{"compound": "AlGa2", "space_group": "P4/mmm, No. 123", "system": "neutral vacancy on the Ga sublattice, 54-atom supercell", "method": "LDA", "density of states within about 0.4 eV of the Fermi energy [states/eV per atom]": 0.386}
{"compound": "MnFe3Pt4Ni5", "space_group": "Cm", "method": "r2SCAN", "density of states within about 0.4 eV of the Fermi energy [states/eV per atom]": 0.576, "spin polarization near the Fermi level [%]": -48.20, "maximum local spin moment [Bohr magnetons]": 3.809, "energy relative to the composition-weighted average of Fe4Pt4Ni5 and Mn4Pt4Ni5 in their I4/m forms [meV atom⁻¹]": -1.747}
{"compound": "Np3Se4", "space_group": "I-43d, No. 220", "system": "substitutional P impurity at the Se site, 12.5% P doping", "method": "PBEsol+SOC", "density of states within about 0.4 eV of the Fermi energy [states/eV per atom]": 2.219, "net spin magnetic moment per cell [Bohr magnetons]": 22.13, "maximum local spin moment [Bohr magnetons]": 3.507, "largest single-atom μ_orb (magnitude) [Bohr magnetons]": 3.031}
{"compound": "Ag3PdLa4", "space_group": "Pmm2, No. 25", "method": "r2SCAN", "density of states within about 0.4 eV of the Fermi energy [states/eV per atom]": 0.929}
{"compound": "ordered Ta0.5Nb0.5Co2", "space_group": "P-6m2, No. 187", "system": "neutral Co-on-Nb antisite, 36-atom supercell", "method": "TASK", "density of states within about 0.4 eV of the Fermi energy [states/eV per atom]": 1.038, "spin polarization near the Fermi level [%]": -34.66, "net spin magnetic moment per cell [Bohr magnetons]": 48, "maximum local spin moment [Bohr magnetons]": 1.843}
{"compound": "Ga3NiMg2", "space_group": "Cmcm, No. 63", "method": "PBEsol", "density of states within about 0.4 eV of the Fermi energy [states/eV per atom]": 0.342}
{"compound": "Y4SiSbTe2", "space_group": "P2/m", "system": "P substituting for Te (site 2 of 2), 25% P", "method": "PBEsol", "density of states within about 0.4 eV of the Fermi energy [states/eV per atom]": 0.248}
{"compound": "BaMg4In8", "space_group": "C2/m", "method": "PBEsol", "density of states within about 0.4 eV of the Fermi energy [states/eV per atom]": 0.402}
{"compound": "TiS", "space_group": "P63/mmc", "system": "Cr substituting for Ti, 1 in 18", "method": "PBEsol", "density of states within about 0.4 eV of the Fermi energy [states/eV per atom]": 0.603, "spin polarization near the Fermi level [%]": 3.35, "net spin magnetic moment per cell [Bohr magnetons]": 0.772, "maximum local spin moment [Bohr magnetons]": 1.176}
{"compound": "Ga11Ti5", "space_group": "P4mm, No. 99", "system": "substitutional Cd impurity at the Ga site (site 7 of 7), 9.09% Cd doping", "method": "WC", "density of states within about 0.4 eV of the Fermi energy [states/eV per atom]": 0.440}
{"compound": "G-phase Al12Mn", "system": "substitutional Co impurity at the Mn site, 1-in-4 replacement", "method": "r2SCAN", "density of states within about 0.4 eV of the Fermi energy [states/eV per atom]": 0.282}
{"compound": "TaNbCo2Cu2", "space_group": "Cm", "system": "neutral Cu vacancy (next to 1 Co and 5 Cu), 36-atom cell", "method": "r2SCAN+rVV10", "density of states within about 0.4 eV of the Fermi energy [states/eV per atom]": 1.104}
{"compound": "NiAl7Pd6Pt2La4", "space_group": "Amm2, No. 38", "system": "pair arrangement: intermediate", "method": "PBEsol", "density of states within about 0.4 eV of the Fermi energy [states/eV per atom]": 0.723, "energy of the pair relative to the two isolated defects [eV]": -0.050}
{"compound": "CuAu2Pd2", "space_group": "C2/m, No. 12", "method": "HSE06", "density of states within about 0.4 eV of the Fermi energy [states/eV per atom]": 0.246}
{"compound": "AgCo4Ir3", "space_group": "P2/m, No. 10", "method": "TM", "density of states within about 0.4 eV of the Fermi energy [states/eV per atom]": 1.122, "spin polarization near the Fermi level [%]": -37.53, "maximum local spin moment [Bohr magnetons]": 1.915}
{"compound": "MnNi6Zn", "space_group": "P4/mmm", "system": "neutral Ni vacancy (site 2 of 2), 32-atom cell", "method": "PBEsol", "density of states within about 0.4 eV of the Fermi energy [states/eV per atom]": 1.246, "spin polarization near the Fermi level [%]": -4.26, "net spin magnetic moment per cell [Bohr magnetons]": 20.89, "maximum local spin moment [Bohr magnetons]": 3.063}